titanium disilicide (space group Fm-3m) by PBE => electronic density of states near the Fermi level (within about 0.2 eV) 1.060 states/eV per atom, Fermi-surface average of v_F 3.720 10⁵ m/s, spin polarisation of the electronic states near the Fermi level 15.76 %, maximum spin magnetic moment on a single atom 0.246 Bohr magnetons